Calculated properties

Bi2Sn3As6 (Cm), Al substituting for Sn (site 1 of 3), 1 in 9; r²SCAN; mean density of states in a window of roughly ±0.4 eV centred on E_F: 0.248 states/eV per atom
ZrPtSSe3 (#6), two-dimensional crystal, 3 layers; rVV10 (remark: doubtful); VBM depth below vacuum: 5.27 eV
Ta2AlC MAX phase (P63/mmc), Ag substituting for Ta, 1 in 16; r²SCAN; mean density of states in a window of roughly ±0.4 eV centred on E_F: 0.310 states/eV per atom
AgAlSSe (I212121), Mg substituting for Al, 1 in 8; HISS (remark: doubtful); total spin magnetic moment of the cell: 1 μ_B
YPdGa (#62), (001) facet, 11.3 Å film; r²SCAN; surface formation energy: 1.58 J/m2
D022 TaNi3; PBEsol; mean density of states in a window of roughly ±0.2 eV centred on E_F: 0.374 states/eV per atom; ⟨v_F⟩: 4.381 10⁵ m/s
Ca3SeC3 (#187), (11-20) facet, 6.1 Å film; r2SCAN+D3(BJ)-ATM; VBM depth below vacuum: 3.21 eV
V2MoMn, film, in (110) orientation,, about 8 Å thick; HSE06; vacuum work function: 4.77 eV
Sr2Ir3AgGa4 (C222), Si substituting for Ga (site 3 of 3), 1 in 12; PET-OMat-S (machine-learned potential); substitution energy E_sub: -0.38 eV
Ti3RuCu2 (#123), neutral point defect Va_Ti (next to 4 Cu and 4 Ru), 24-atom cell; HSE12; mean density of states in a window of roughly ±0.4 eV centred on E_F: 0.412 states/eV per atom; spin polarization P close to the Fermi level: -12.81 %; largest local spin magnetic moment μ_spin: 1.225 μ_B
ScBi2AlO6 (#14), (010) facet, 8.4 Å film; HISS; VBM depth below vacuum: 6.40 eV
Ti2Co2Pd (#127), (101) facet, 9.3 Å film; HSE06; vacuum work function: 3.83 eV
In2GaN3 (#20), neutral point defect Va_Ga, 24-atom cell; r2SCAN+D3(BJ); theoretical HOMO-LUMO energy gap ΔE_HL: 0.194 eV
La3PSe2 (Immm), (001) surface, 12.8 Å film; HSEsol; mean density of states in a window of roughly ±0.2 eV centred on E_F: 0.389 states/eV per atom
NbWS4 (#160), neutral point defect Va_S (site 7 of 8), 36-atom cell; rVV10; mean density of states in a window of roughly ±0.4 eV centred on E_F: 0.413 states/eV per atom
GaBiO4 (#65), (100) facet, 9.9 Å film; PBEsol; vacuum work function: 7.09 eV